Calculated properties

crystal & functional & ΔEv (AgAlTe₂ relative to ThNiSn) [eV] & ΔEc (AgAlTe₂ relative to ThNiSn) [eV] \\
\hline
chalcopyrite AgAlTe₂(101)/half-Heusler ThNiSn(110) heterointerface & r2SCAN+rVV10 with HSE06 band edges & -0.85 & 0.88 \\